Within r2SCAN, Ni4Cu7Zn (P63) is found to have an E$_f$ of -0.01 eV atom⁻¹.